formula & symmetry & functional & result \\
\hline
CaIrO$_{3}$ & Cmcm & r2SCAN & single-axis rms displacement u$_{rms}$ (Ca, 298 K) 0.076 angstrom; single-axis rms displacement u$_{rms}$ (Ir, 298 K) 0.051 angstrom; single-axis rms displacement u$_{rms}$ (O, 298 K) 0.071 angstrom \\
Bi2Al4O9 & Pbam & r2SCAN & single-axis rms displacement u$_{rms}$ (Bi, 298 K) 0.069 angstrom; single-axis rms displacement u$_{rms}$ (Al, 298 K) 0.062 angstrom; single-axis rms displacement u$_{rms}$ (O, 298 K) 0.078 angstrom \\
FeSb$_{2}$ & Pnnm & r2SCAN & single-axis rms displacement u$_{rms}$ (Fe, 298 K) 0.071 angstrom; single-axis rms displacement u$_{rms}$ (Sb, 298 K) 0.077 angstrom \\
LiBa$_{4}$Sb$_{3}$O$_{12}$ & Im-3m & r2SCAN & single-axis rms displacement u$_{rms}$ (Li, 298 K) 0.187 angstrom; single-axis rms displacement u$_{rms}$ (Ba, 298 K) 0.081 angstrom; single-axis rms displacement u$_{rms}$ (Sb, 298 K) 0.055 angstrom; single-axis rms displacement u$_{rms}$ (O, 298 K) 0.090 angstrom \\
double perovskite Sr$_{2}$CaWO$_{6}$ & P2$_{1}$/c & r2SCAN & single-axis rms displacement u$_{rms}$ (Sr, 298 K) 0.090 angstrom; single-axis rms displacement u$_{rms}$ (Ca, 298 K) 0.072 angstrom; single-axis rms displacement u$_{rms}$ (W, 298 K) 0.059 angstrom; single-axis rms displacement u$_{rms}$ (O, 298 K) 0.094 angstrom \\
Ag$_{2}$TeO$_{5}$ & Cc & r2SCAN & single-axis rms displacement u$_{rms}$ (Ag, 298 K) 0.107 angstrom; single-axis rms displacement u$_{rms}$ (Te, 298 K) 0.072 angstrom; single-axis rms displacement u$_{rms}$ (O, 298 K) 0.112 angstrom \\
Ba3In2P4 & Pnnm & r²SCAN+rVV10 & single-axis rms displacement u$_{rms}$ (Ba, 298 K) 0.110 angstrom; single-axis rms displacement u$_{rms}$ (In, 298 K) 0.097 angstrom; single-axis rms displacement u$_{rms}$ (P, 298 K) 0.100 angstrom \\
Li(O$_{2}$)$_{4}$ & R-3m & r2SCAN & single-axis rms displacement u$_{rms}$ (Li, 298 K) 0.171 angstrom; single-axis rms displacement u$_{rms}$ (O, 298 K) 0.180 angstrom \\
scheelite-type BaMoO$_{4}$ & - & r2SCAN & single-axis rms displacement u$_{rms}$ (Ba, 298 K) 0.097 angstrom; single-axis rms displacement u$_{rms}$ (Mo, 298 K) 0.091 angstrom; single-axis rms displacement u$_{rms}$ (O, 298 K) 0.123 angstrom \\
K$_{4}$Be$_{3}$O$_{5}$ & C2/c & r2SCAN & single-axis rms displacement u$_{rms}$ (K, 298 K) 0.133 angstrom; single-axis rms displacement u$_{rms}$ (Be, 298 K) 0.101 angstrom; single-axis rms displacement u$_{rms}$ (O, 298 K) 0.126 angstrom \\
ZrMnSi & Pnma & r2SCAN & single-axis rms displacement u$_{rms}$ (Zr, 298 K) 0.060 angstrom; single-axis rms displacement u$_{rms}$ (Mn, 298 K) 0.067 angstrom; single-axis rms displacement u$_{rms}$ (Si, 298 K) 0.067 angstrom \\
Ca$_{2}$YNbO$_{6}$ & P2$_{1}$/c & r2SCAN & single-axis rms displacement u$_{rms}$ (Ca, 298 K) 0.090 angstrom; single-axis rms displacement u$_{rms}$ (Y, 298 K) 0.067 angstrom; single-axis rms displacement u$_{rms}$ (Nb, 298 K) 0.059 angstrom; single-axis rms displacement u$_{rms}$ (O, 298 K) 0.090 angstrom \\
spinel HgCr$_{2}$S$_{4}$ & - & r2SCAN & single-axis rms displacement u$_{rms}$ (Hg, 298 K) 0.108 angstrom; single-axis rms displacement u$_{rms}$ (Cr, 298 K) 0.078 angstrom; single-axis rms displacement u$_{rms}$ (S, 298 K) 0.083 angstrom \\
MgTaN$_{2}$ & I4$_{1}$/amd & r2SCAN & single-axis rms displacement u$_{rms}$ (Mg, 298 K) 0.062 angstrom; single-axis rms displacement u$_{rms}$ (Ta, 298 K) 0.055 angstrom; single-axis rms displacement u$_{rms}$ (N, 298 K) 0.059 angstrom \\
K$_{2}$ZnO$_{2}$ & Ibam & r2SCAN & single-axis rms displacement u$_{rms}$ (K, 298 K) 0.153 angstrom; single-axis rms displacement u$_{rms}$ (Zn, 298 K) 0.117 angstrom; single-axis rms displacement u$_{rms}$ (O, 298 K) 0.125 angstrom \\
ZnGaON & Pmc21 & r2SCAN & single-axis rms displacement u$_{rms}$ (Zn, 298 K) 0.077 angstrom; single-axis rms displacement u$_{rms}$ (Ga, 298 K) 0.065 angstrom; single-axis rms displacement u$_{rms}$ (O, 298 K) 0.072 angstrom; single-axis rms displacement u$_{rms}$ (N, 298 K) 0.071 angstrom \\
CuPt-ordered Ga$_{0.5}$Al$_{0.5}$As & - & r2SCAN & single-axis rms displacement u$_{rms}$ (Ga, 298 K) 0.091 angstrom; single-axis rms displacement u$_{rms}$ (Al, 298 K) 0.090 angstrom; single-axis rms displacement u$_{rms}$ (As, 298 K) 0.084 angstrom \\
GeSb$_{2}$Te$_{4}$ & Pbam & r²SCAN+rVV10 & single-axis rms displacement u$_{rms}$ (Ge, 298 K) 0.141 angstrom; single-axis rms displacement u$_{rms}$ (Sb, 298 K) 0.158 angstrom; single-axis rms displacement u$_{rms}$ (Te, 298 K) 0.149 angstrom \\
ZrPO$_{4}$ & Cm & r2SCAN & single-axis rms displacement u$_{rms}$ (Zr, 298 K) 0.073 angstrom; single-axis rms displacement u$_{rms}$ (P, 298 K) 0.074 angstrom; single-axis rms displacement u$_{rms}$ (O, 298 K) 0.100 angstrom \\
Cs$_{4}$Pa$_{3}$O$_{10}$ & I4/mmm & r2SCAN & single-axis rms displacement u$_{rms}$ (Cs, 298 K) 0.104 angstrom; single-axis rms displacement u$_{rms}$ (Pa, 298 K) 0.062 angstrom; single-axis rms displacement u$_{rms}$ (O, 298 K) 0.103 angstrom \\
ZnIn$_{2}$GeN$_{4}$ & I-42m & r2SCAN & single-axis rms displacement u$_{rms}$ (Zn, 298 K) 0.077 angstrom; single-axis rms displacement u$_{rms}$ (In, 298 K) 0.067 angstrom; single-axis rms displacement u$_{rms}$ (Ge, 298 K) 0.059 angstrom; single-axis rms displacement u$_{rms}$ (N, 298 K) 0.070 angstrom \\
Ba7Ga(BO3)6 & R-3 & r2SCAN & single-axis rms displacement u$_{rms}$ (Ba, 298 K) 0.103 angstrom; single-axis rms displacement u$_{rms}$ (Ga, 298 K) 0.083 angstrom; single-axis rms displacement u$_{rms}$ (B, 298 K) 0.091 angstrom; single-axis rms displacement u$_{rms}$ (O, 298 K) 0.109 angstrom \\
CaVSi$_{2}$O$_{6}$ & C2/c & r²SCAN+U & single-axis rms displacement u$_{rms}$ (Ca, 298 K) 0.086 angstrom; single-axis rms displacement u$_{rms}$ (V, 298 K) 0.064 angstrom; single-axis rms displacement u$_{rms}$ (Si, 298 K) 0.062 angstrom; single-axis rms displacement u$_{rms}$ (O, 298 K) 0.080 angstrom \\
FeAuO4 & I41md & r²SCAN+U & single-axis rms displacement u$_{rms}$ (Fe, 298 K) 0.064 angstrom; single-axis rms displacement u$_{rms}$ (Au, 298 K) 0.048 angstrom; single-axis rms displacement u$_{rms}$ (O, 298 K) 0.081 angstrom \\
Na$_{2}$Li$_{3}$FeO$_{4}$ & Pnnm & r²SCAN+U & single-axis rms displacement u$_{rms}$ (Na, 298 K) 0.121 angstrom; single-axis rms displacement u$_{rms}$ (Li, 298 K) 0.105 angstrom; single-axis rms displacement u$_{rms}$ (Fe, 298 K) 0.073 angstrom; single-axis rms displacement u$_{rms}$ (O, 298 K) 0.092 angstrom \\
ZrAu3 & Pmmn & r2SCAN & single-axis rms displacement u$_{rms}$ (Zr, 298 K) 0.079 angstrom; single-axis rms displacement u$_{rms}$ (Au, 298 K) 0.087 angstrom \\
Ba$_{2}$YCr$_{3}$O$_{7}$ & Pmmm & r²SCAN+U & single-axis rms displacement u$_{rms}$ (Ba, 298 K) 0.073 angstrom; single-axis rms displacement u$_{rms}$ (Y, 298 K) 0.065 angstrom; single-axis rms displacement u$_{rms}$ (Cr, 298 K) 0.061 angstrom; single-axis rms displacement u$_{rms}$ (O, 298 K) 0.079 angstrom \\
ZnSb2O6 & P42/mnm & r2SCAN & single-axis rms displacement u$_{rms}$ (Zn, 298 K) 0.074 angstrom; single-axis rms displacement u$_{rms}$ (Sb, 298 K) 0.052 angstrom; single-axis rms displacement u$_{rms}$ (O, 298 K) 0.074 angstrom \\
EuCuSb & P6$_{3}$/mmc & r2SCAN & single-axis rms displacement u$_{rms}$ (Eu, 298 K) 0.098 angstrom; single-axis rms displacement u$_{rms}$ (Cu, 298 K) 0.114 angstrom; single-axis rms displacement u$_{rms}$ (Sb, 298 K) 0.090 angstrom \\
BeGeSb$_{2}$ & I-42d & r²SCAN+rVV10 & single-axis rms displacement u$_{rms}$ (Be, 298 K) 0.103 angstrom; single-axis rms displacement u$_{rms}$ (Ge, 298 K) 0.093 angstrom; single-axis rms displacement u$_{rms}$ (Sb, 298 K) 0.091 angstrom \\
MoCr$_{2}$Si$_{6}$ & C222 & r2SCAN & single-axis rms displacement u$_{rms}$ (Mo, 298 K) 0.044 angstrom; single-axis rms displacement u$_{rms}$ (Cr, 298 K) 0.050 angstrom; single-axis rms displacement u$_{rms}$ (Si, 298 K) 0.061 angstrom \\
ScTaP & Pnma & r2SCAN & single-axis rms displacement u$_{rms}$ (Sc, 298 K) 0.065 angstrom; single-axis rms displacement u$_{rms}$ (Ta, 298 K) 0.052 angstrom; single-axis rms displacement u$_{rms}$ (P, 298 K) 0.064 angstrom \\